{"formula": "Cs2IrClBr5", "sg": "I4mm, #107", "xc": "DFT (PBEsol)", "atomic volume [A^3/atom]": 31.9}